Calculated properties

glassy InGaZnO4, O atom (neighbours Ga at 1.91 Å (which has 3 O), Zn at 1.97 Å (4 O), In at 2.20 Å (6 O), Zn at 2.24 Å (5 O); 2.88 Å from the defect) at an O vacancy holding one H (charge -1; as H on metal; the missing O was bonded to 1 In, 1 Ga and 1 Zn; nearest metals Zn at 1.7 Å, In at 1.9 Å, Ga at 2.3 Å, Ga at 2.6 Å and Ga at 3.1 Å) by HSE06 on r2SCAN geometries (remark: such values missed their lab check; a learned potential made the glass; it may ionize in a larger cell; metals trap two of the electrons, and in HSE06 such forms are almost never as stable as charge +1) → ¹⁷O quadrupole coupling C_Q (eQV_zz/h) -1.59 MHz, EFG tensor asymmetry 0.88
bare α-Al2O3(0001), N atom (bonded to 2 C and Ta, and to Al of the surface; N-C 1.48 to 1.49 Å, N-Ta 2.44 Å, N-surface Al 1.94 Å) of intact adsorbed Ta(NMe2)5, coverage 0.73 per nm² by r2SCAN ΔSCF on r2SCAN+rVV10 geometries (remark: not checked against measurements; partly dissociated, with a bond stretched by over 18%; at best metastable, as a reacted form is lower) → nitrogen 1s core-level binding-energy shift relative to N bonded to 2 C and Ta in gaseous Ta[N(CH3)2]5, mean of 5 atoms of this kind 0.54 eV, ground-state (initial-state) contribution to the N 1s binding-energy shift relative to N bonded to 2 C and Ta in gaseous Ta(NMe2)5, averaged over 5 such atoms 1.18 eV, relaxation contribution to the N 1s BE shift relative to N bonded to 2 C and Ta in the free Ta(NMe2)5 molecule, a mean over 5 such atoms -0.64 eV
the transition state in the aqueous oxidation of the Si-Si bond of Si(SiH3)2F-SiH3 (a cluster model of silicon) by H2O2 with HCl, 3 further explicit waters, etchant at 1 mol/L, its parts already together, one-step oxidation; at this point: 2 Si-O bonds form, Si-Si breaks, O-O breaks and 2 H transfers by ωB97M-V/SMD//B3LYP-D4 → Wiberg index of the scissile Si–Si bond to the leaving group 0.77, intrinsic atomic orbital partial charge on the central silicon atom 0.67 e, IAO atomic charge on the departing Si atom 0.40 e, Si-O WBO (bond being formed) 0.48
reaction of SiBr2F2 with HF to form SiBrF3 and HBr in the gas phase by PBE0-D3(BJ)//ωB97X-D3(BJ) (remark: the same calculation in ωB97M-V missed its lab check on activation energies) → activation enthalpy ΔH‡ at 298 K for the singlet pathway from isolated reactants 98.3 kJ/mol
2H-WS2 in P63/mmc, N on S's site next to a vacancy of S, 2H polytype, at the measured lattice, charge -1, C1 symmetry, local vibrational mode: the 3rd highest of 4 by r2SCAN meta-GGA → mode kinetic energy fraction on the defect N 0.94, inclination to the c axis of the motion of the nitrogen atom in the defect 77 degrees
aminated monoclinic HfO2(001), with 3.8 bridging NH2 and 3.8 bridging OH per nm², surface O atom (bonded to H and 2 Hf; accepting an H bond from O, donating an H bond to O; 0.4 Å below the adsorbate-free surface's top heavy atom) beside reacted hexafluoroacetylacetone (enol) (split into C5HF6O2 (on Hf) and H (on O)), coverage 0.95 per nm² by r2SCAN ΔSCF on r2SCAN+rVV10 geometries (remark: its lab check passed, but had no case like this; the surface is metastable, as it has a lower form; other products may be lower) → O 1s core ionization energy (relative to the vacuum level of the surface with no adsorbate, calibrated using one experimental peak) 535.90 eV, O 1s binding energy shift relative to the substrate peak 1.19 eV, initial-state contribution to the O 1s core-level shift relative to the substrate peak 0.47 eV, final-state contribution to the O 1s core-level shift relative to the substrate peak 0.72 eV
hexagonal La2O3 in P-3m1, Hf on La's site next to a vacancy of O, charge -2, spin 3/2, on the O site with 4 La at a mean 2.39 Å, about C3v symmetry, nucleus: Hf with 3 O at 2.02 Å, part of the defect, 3.41 Å from the atom with the most spin by PBEsol on HSE06 geometries (remark: the ground state is unsure) → integrated spin magnetization in the atom's Voronoi volume 0.261 electrons
vacuum-separated HfO2 (111) slab containing 6 cation layers and constructed from the monoclinic structure (space group P21/c), bare, doped with 1 Si for Hf per 49 Å² cell, dopants in the second cation layer by r2SCAN+rVV10 (remark: this method missed its lab check) → segregation energy relative to the film center (negative = favorable) -0.640 eV per Si